## Pb4SnS4Se in I4mm, (100) surface, 4.3 Å film
PET-MAD-S 1.6 (machine-learned potential) results
γ_surf: 0.19 J/m²

## LaPdGa3 in I-4m2, neutral Va_La, 25-atom cell
DFT-LDA results
mean density of states in a window of roughly ±0.4 eV centred on EF: 0.482 states/eV per atom

## SnGe2N4 in P21/m
RPBE results
remark: doubtful
orientationally averaged effective hole mass (harmonic average): 4.938 m0

## Al3PAs2 in P3m1, (11-20) surface, 4.0 Å film
r2SCAN meta-GGA results
EA: 3.68 eV